## amorphous HfO2 with 6.7 OH/nm², reaction Hf(MeCp)2Me(OMe) → Hf(MeCp)2(OMe)* + Me* (Hf(MeCp)2Me(OMe) = methoxo(methyl)bis(methylcyclopentadienyl)hafnium), supercell area of 1.19 nm²
optB88-vdW//r2SCAN+rVV10 results
remark: not checked against measurements; one patch of a glass that a learned potential made; other bonds change too
reaction energy from the separated reactants to the adsorbed products: -1.02 eV

## polar orthorhombic (Pca21) ZrO2 with Ti on 6.25% of the cation sites, 0 GPa, one Zr30Ti2O64 quasirandom supercell, spatially uniform +P to −P switching, cross-plane oxygen motion through Pbcm
r2SCAN+rVV10 results
remark: not checked against measurements
energy barrier to polarisation reversal, ΔEb: 117.3 meV per formula unit
ΔE between final and initial polarization states, E_final − E_initial, with dopants kept on their original sites: 0.1 meV per formula unit
ferroelectric polarization Ps along c, half of the total reversal 2P_s: 68.3 μC/cm²

## clean W(110), Mo atom (in C8H22MoN4; bonded to H and 4 N, and to 2 W of the surface) of reacted Mo(NMe2)4 (split into C8H22MoN4 (on W) and 2 × H (on W)), areal coverage of 0.88 per square nanometer
r2SCAN ΔSCF on r2SCAN+rVV10 geometries results
remark: its lab check passed, but had no case like this; its calibration, in a metal, may not carry over; other products may be lower; less sure for a transition metal in a compound
Mo 3d5/2 binding energy (referenced to the Fermi level, calibrated to one measured line): 228.08 eV

## the reaction Al(CH3)I* → Al(CH3)* + I* on Mo(110)
RPBE//rev-vdW-DF2 results
remark: an adsorbate has partly split; a pose with a barely broken bond is lower; an earlier saddle may be higher; the top lies below the separated reactants or products
activation energy from the adsorbed reactant: -0.05 eV

## Mo at the (11-22)[1-100] symmetric tilt grain boundary in hcp Ru, sitting substitutionally on Ru positions, solute excess counted as 4.23 solute atoms per nm²
PBEsol + Landauer transport results
remark: the same calculation in r2SCAN missed its lab check on pure metals' clean boundaries; may not be converged
solute-induced increase in specific grain boundary resistance: 0.111 fΩ m²
RA: 0.505 fΩ m²
mean electron reflection probability: 45.8 %
Landauer conductance per unit cross-sectional area: 0.9064 ×10¹⁵ S/m²

## aluminium nitride, interstitial N (N_i), charge -2, spin 1/2, about Cs symmetry, nucleus: N with 3 Al at 1.77 to 1.92 Å, part of the defect, 2.08 Å from the atom with the most spin
HSE06 results
remark: this charge is never the stable one
nitrogen-14 hyperfine interaction tensor eigenvalue closest to zero: 16.9 MHz
intermediate-magnitude principal value of the ¹⁴N hyperfine tensor: 17.0 MHz
A(¹⁴N) principal value (largest in magnitude): 75.1 MHz
core polarisation term of the ¹⁴N isotropic HFCC: -19.3 MHz

## Pca2₁ HfO2 with 6.25% Ni on cation sites, compensated by vacancies on 3.12% of O sites, relaxed lattice parameters and positions (zero stress), one Hf30Ni2O62 SQS, no configurational averaging
HSE06 results
remark: not checked against measurements
calculated E_gap (counting any defect levels): 4.60 eV

## the gas-phase dissociative electron attachment e⁻ + LaF2 → LaF + F⁻
r2SCAN-D4//ωB97X-D3(BJ) results
remark: not checked against measurements
thermodynamic threshold energy at 0 K: 3.33 eV

## the gas-phase dissociation NHMe → NMe + H, parent molecule: methylaminyl radical
CCSD(T)//ωB97X-D3(BJ) results
remark: not checked against measurements
BDE at 0 K: 3.58 eV

## the gas-phase dissociative ionization e⁻ + MnI(CO)4 → MnI(CO)3⁺ + CO + 2 e⁻
ωB97M-V//ωB97X-D3(BJ) results
remark: not checked against measurements; far from the other functionals
thermodynamic threshold energy at 0 K: 7.77 eV

## anatase modification of TiO2, (100) film at +3% biaxial strain, space group Imma, the ideal anatase cell's axes, single domain at 0 K and fixed strain
r2SCAN+rVV10 with PBEsol's Born charges and ε∞ results
remark: this method missed its lab check
isotropic average of the static dielectric tensor: 65.2
out-of-plane static dielectric constant: 45.7
εa(0): 45.7
static relative permittivity along the b axis: 122
zero-frequency relative permittivity for E ∥ c: 27.9

## thermal ALD of NiAl on Al/Ni-terminated NiAl(110) from Ni(CH2CHCH2)2, then Al(CH3)2Cl, then H2, doses: 10 Pa for 2 s then 100 Pa for 10 s then 100 Pa for 10 s, with 5 s purges
a mean-field microkinetic model on rev-vdW-DF2 (worse than guessing on published processes) results
remark: this model missed its lab check; growth from the precursor alone may be false; the model has no sink for the precursor's carbon, so any that stays limits growth; self-limited growth, off the film's composition, with solid C favoured
net number of Al atoms deposited per unit area per cycle at 300 °C: 3.7 atoms/nm²
net number of Ni atoms deposited per unit area per cycle at 300 °C: 2.1 atoms/nm²

## 4H-SiC [P63mc], interstitial Cu, in its lowest form at each charge
r²SCAN results
remark: not checked against measurements
defect relaxation volume in charge state +1 at EF = E_VBM: 10.3 Å3
V_rel (q = +1, EF = CBM): 10.6 Å3
change in formation energy per unit tensile biaxial strain in the (001) plane for charge state +1 with the Fermi level at the valence band maximum: -301 meV/%
dE_f/dε (uniaxial stress ∥ [100], tensile ε > 0, q = +1, EF = E_VBM): -120 meV/%

## an O vacancy with 2 N in place of 2 O beside it near the interface of amorphous HfO2 on amorphous InGa3Zn2O8, 0.7 Å into the amorphous InGa3Zn2O8 from interface 1
r²SCAN results
remark: one site in one model; a nearby site is lower; a lower state of another sort isn't counted; a lower structure may be missing; the defect moves or rebonds away from this site; includes a wider rearrangement of the stack; not checked against measurements
passivation energy relative to N2 and O2 molecular reservoirs (negative = exothermic), EF at midgap of amorphous InGa3Zn2O8: 6.75 eV

## hydrolysis of Si(OSiH3)3-NHSiH3 (a SiON cluster model) at the Si-N bond by liquid water, microsolvated by 3 additional waters, in pure water, associative channel
r2SCAN-D4/SMD//B3LYP-D4 results
remark: this method missed its lab check; in ωB97M-V/SMD it lies below a neighboring minimum, so is no barrier from that side
Gibbs energy ΔG of transition state 3 (hydrogen transfer step) with respect to infinitely separated reactants at 25 °C: 63.1 kJ mol⁻¹

## reaction Ti(C6H6)2* → Ti(cyclo[CCHCHCHCHCH])(C6H6)* + H* on Si-terminated C54-TiSi2(111) precovered with 15.4 Si per nm², A = 1.82 nm²
rev-vdW-DF2 results
remark: this method missed its lab check on clean surfaces' barriers; the surface itself rearranges; the barrier may be too high, as the path starts above the reactants' lowest state; the layer is metastable; the barrier may be too low, as DFT didn't follow the whole path
activation energy from the adsorbed reactant: 0.86 eV

## ligand substitution reaction [Ru(NH2OH)(H2O)5]³⁺ + NH2OH → [Ru(NH2OH)2(H2O)4]³⁺ + H2O in water, ligand, in any protonation state: hydroxylamine
ωB97M-V/SMD//B3LYP-D4 with no outer waters results
remark: this method missed its lab check; the method's mean absolute error on like measurements is 8.1 log units
log K for binding at 25 °C: 8.7
ΔG° of reaction at 25 °C: -49.4 kJ mol⁻¹

## bare wurtzite ZnO(10-10), ordered monolayer of the thiol C4H10S (R-SH → RS* + H*, R = butyl, H* on a surface anion), packing density 2.98 molecules/nm², 1 per supercell
rev-vdW-DF2 results
remark: not checked against measurements
reaction energy per molecule relative to the uncoated surface and gas-phase molecules (negative = favorable): -2.14 eV
area-normalized reaction energy with respect to the uncoated substrate and the vapor (negative values favorable): -6.4 eV/nm²

## an extra H atom in amorphous Ti37Al27C36, in one cell, at the highest saddle of the easiest endless path, with nearby atoms Al 1.78, Ti 1.89, Ti 2.19 Å away
r²SCAN results
remark: a learned potential made the glass
imaginary vibrational frequency of H in the fixed host (lowest of three modes): 331 cm⁻¹
H vibrational frequency (host atoms fixed, middle of three modes): 878 1/cm
vibration frequency of the stiffest of the three hydrogen modes in a static host: 1389 1/cm

## a free-standing (111) film of 5 cation layers cut from monoclinic (P21/c) Hf0.5Zr0.5O2, Hf and Zr in alternate planes, with 4 H2O taken up on each face per 49 Å² cell
one-shot HSE06 on r2SCAN+rVV10 orbitals and geometries results
remark: this method missed its lab check; sensitive to the arrangement of H; the k-mesh can miss a band edge
depth of the bulk valence band maximum below the higher of the two surface vacuum levels: 7.14 eV
ionization energy from the bulk VBM at the surface with the lower vacuum level: 7.03 eV

## substitutional defect Ga_S in an unsupported 2H-MoS2 sheet one monolayer thick
HSE06 results
remark: such sites, shapes and spins missed their lab check
overall spin moment when the charge is -1: 2 μ_B
separation between the Ga atom and its closest neighbour, Mo, for q = -1: 3.11 Å
Bader net charge on gallium in charge state -1: 0.38 e

## gas-phase dissociation Hf(MeCp)Me⁺ → Hf(MeCp) + CH3⁺
ωB97M-V//ωB97X-D3(BJ) results
remark: not checked against measurements
ΔE_diss(0 K): 6.90 eV

## gaseous SrCl, name: strontium monochloride
ωB97M-V//ωB97X-D3(BJ) results
remark: not checked against measurements
ionisation energy (vertical): 5.54 eV
IE_ad: 5.49 eV
EA_v: 1.11 eV
AEA: 1.17 eV
first VDE of the corresponding monoanion: 1.18 eV

## gaseous BOF, name: fluorooxoboron
binary-encounter-Bethe (BEB) theory on Hartree-Fock orbitals with an ωB97M-V threshold results
remark: not checked against measurements
15 eV total electron ionisation (EI) cross-section: 0.153 Å²
20 eV total electron ionisation (EI) cross-section: 0.680 Å²
30 eV total electron ionisation (EI) cross-section: 1.82 Å²
50 eV total electron ionisation (EI) cross-section: 3.06 Å²
70 eV total electron ionisation (EI) cross-section: 3.56 Å²
100 eV total electron ionisation (EI) cross-section: 3.76 Å²